Simulation summary

Ba3ThSe7 (space group Imm2) | rev-vdW-DF2 | calculated bandgap energy: 0.7 eV